DFT results

Compound & Case & Theory & Remark & Longest F-P bond length in the adsorbate [angstrom] \\
\hline
PF3 adsorbed on Al/Rh-terminated RhAl(110) precovered with 7.9 P per nm² & 1.01 nm² cell & rev-vdW-DF2 & the layer has a lower arrangement that the search missed; the search may have missed a lower arrangement of the layer & 1.60 \\